crystal & space group & system & method & remark & result \\
\hline
orthorhombic ditantalum silicide & Pnma & cobalt substitutional on tantalum (10-fold site), site fraction 1/16 & r2SCAN+rVV10 & - & DOS within ~0.4 eV of E_F 0.403 states/eV per atom; spin polarization near the Fermi level -7.89 %; total magnetic moment per cell 2.186 μB; largest on-site spin moment 1.625 μB \\
(110)-oriented tetragonal CuAgLa2 surface & P4/mmm & 5.2 Å thick & r2SCAN & - & mean distance to the closest neighbouring atom 2.902 angstrom; extent of the slab's atomic coordinates along the surface normal 2.791 angstrom; minimum atomic pair distance r_min 2.853 angstrom \\
orthorhombic In2LaS4 & Cmmm & - & r2SCAN & - & atomic volume 24.6 Å³ per atom \\
NbNiGe & Pnma & (100) surface, 12.5 Å film & HSE03 & - & DOS within ~0.2 eV of E_F 0.636 states/eV per atom \\
monoclinic ordered BeZn0.5Hg0.5S2 & Pm & - & PBEsol & - & orientationally averaged effective hole mass (harmonic average) 0.862 m_0; Hill shear modulus 38.92 GPa; Hill-averaged Young's modulus 100.4 GPa; highest Gamma-point phonon wavenumber of the calculated cell 582.6 cm⁻¹; ΔE_mix vs. Pmn21 BeZnS2 and Pmn21 BeHgS2 6.658 meV atom⁻¹; Poisson's ratio (Voigt–Reuss–Hill average) 0.290 \\
Cs2AgVS4 & Fddd & (010) surface, 13.9 Å film & r2SCAN & - & surface energy per unit area 0.23 J m-2 \\
triclinic YNa2KBr5Cl & P1 & - & LDA & doubtful: it includes the strain energy of another functional's geometry & ΔE_mix vs. R3 KNa2YCl6 and R3 KNa2YBr6 -1.458 meV atom⁻¹ \\
(101)-oriented tetragonal CuScOS surface & P4/nmm & 13.2 Å thick & sX-LDA & doubtful: the cells may differ in a second way, such as a distortion that only some of them made, so their differences needn't come from the stated change & conduction band minimum below the vacuum level 3.39 eV \\
Pt2SnO6 & - & two-dimensional (2D) nanosheet & HSE06 & - & IP 8.18 eV \\
ordered GaTe0.25Se0.25S0.5 & - & two-dimensional (2D) nanosheet & vdW-DF-cx & - & orientationally averaged effective hole mass (harmonic average) 0.224 m_0 \\
hexagonal ordered Hf0.5Zr0.5Sb0.5As0.5 & P-6m2 & neutral missing hafnium atom, 32-atom supercell & rVV10 & - & DOS within ~0.4 eV of E_F 0.450 states/eV per atom \\
Ga3N2P & Imm2 & (100) surface, 10.2 Å film & HSE06 & - & IP 6.00 eV \\